{"compound": "Sr2BeAs2", "space_group": "Cmc21", "method": "revTPSS", "density of states N(E) averaged over approximately E_F ± 0.2 eV [states/eV per atom]": 0.076}
{"compound": "Pt2Ni2CuRu3", "space_group": "Fmmm", "system": "+2% biaxial strain in the (001) plane, other dimensions held", "method": "DFT (PBEsol)", "density of states N(E) averaged over approximately E_F ± 0.2 eV [states/eV per atom]": 1.639, "energy relative to the unstrained structure [meV per atom]": 18.42, "mean in-plane stress σ_∥ (positive = tensile) [GPa]": 10.69}
{"compound": "Ir3Ga2Al", "space_group": "P4/mmm", "system": "+1.5% biaxial strain in the (001) plane", "method": "SCAN", "remark": "doubtful: the average over energy may be far from the value at the Fermi level itself, and can even change the other way", "density of states N(E) averaged over approximately E_F ± 0.2 eV [states/eV per atom]": 0.473}
{"compound": "MgZrRu4", "space_group": "F-43m", "system": "+2% biaxial strain in the (001) plane", "method": "HSE06 hybrid DFT", "density of states N(E) averaged over approximately E_F ± 0.2 eV [states/eV per atom]": 0.647, "energy relative to the unstrained structure [meV per atom]": 5.029, "mean in-plane stress σ_∥ (positive = tensile) [GPa]": 2.778}
{"compound": "SrAu2In", "space_group": "R-3m", "method": "DFT-LDA", "density of states N(E) averaged over approximately E_F ± 0.2 eV [states/eV per atom]": 0.429, "average Fermi velocity [10⁵ m/s]": 8.864}
{"compound": "MgRhZn", "space_group": "Amm2", "system": "+3% biaxial strain in the (100) plane", "method": "HSE06 hybrid DFT", "density of states N(E) averaged over approximately E_F ± 0.2 eV [states/eV per atom]": 0.213, "energy relative to the unstrained structure [meV per atom]": 17.37, "mean in-plane stress σ_∥ (positive = tensile) [GPa]": 5.694}
{"compound": "Ag2B", "space_group": "P-3m1", "method": "r2SCAN meta-GGA", "density of states N(E) averaged over approximately E_F ± 0.2 eV [states/eV per atom]": 0.244, "directionally averaged bare plasma frequency [eV]": 7.654, "basal-plane Drude plasma energy ħω_p [eV]": 8.333, "bare c-axis plasma frequency ω_p,c [eV]": 6.072, "ρ_0λ averaged over transport directions [10⁻¹⁶ Ω m²]": 9.738, "basal-plane resistivity scaling figure of merit (ρ_0λ) [10⁻¹⁶ Ω m²]": 7.975}
{"compound": "ordered Sn0.5Ge2.5Pb", "space_group": "R3m", "method": "r2SCAN meta-GGA", "density of states N(E) averaged over approximately E_F ± 0.2 eV [states/eV per atom]": 0.267}
{"compound": "TiPdZnIn", "space_group": "F-43m", "method": "r²SCAN+D3(BJ)-ATM+SOC", "density of states N(E) averaged over approximately E_F ± 0.2 eV [states/eV per atom]": 0.496, "average Fermi velocity [10⁵ m/s]": 4.121}
{"compound": "ZrAuIn2", "space_group": "P4/mmm", "method": "r2SCAN meta-GGA", "density of states N(E) averaged over approximately E_F ± 0.2 eV [states/eV per atom]": 0.394, "average Fermi velocity [10⁵ m/s]": 6.087}
{"compound": "MnAu5", "space_group": "P-62m", "method": "r2SCAN meta-GGA", "density of states N(E) averaged over approximately E_F ± 0.2 eV [states/eV per atom]": 0.334, "spin polarization near E_F [%]": -19.50, "max. atomic spin moment m_s [μB]": 4.436}
{"compound": "CaGe", "space_group": "Cmcm", "system": "on the lattice of CaSn", "method": "DFT-LDA", "density of states N(E) averaged over approximately E_F ± 0.2 eV [states/eV per atom]": 0.444, "average Fermi velocity [10⁵ m/s]": 4.693}
{"compound": "PdAuNiSn2", "space_group": "P3m1", "method": "r²SCAN+rVV10", "density of states N(E) averaged over approximately E_F ± 0.2 eV [states/eV per atom]": 0.369}
{"compound": "Hf2Si3C4Ge", "space_group": "R3m", "system": "at 6 GPa", "method": "SCAN", "density of states N(E) averaged over approximately E_F ± 0.2 eV [states/eV per atom]": 0.281}
{"compound": "ZnSbP", "space_group": "P3m1", "method": "DFT-LDA", "density of states N(E) averaged over approximately E_F ± 0.2 eV [states/eV per atom]": 0.376, "average Fermi velocity [10⁵ m/s]": 8.171}
{"compound": "HfTiCu", "space_group": "P4/nmm", "method": "vdW-DF2", "density of states N(E) averaged over approximately E_F ± 0.2 eV [states/eV per atom]": 0.712}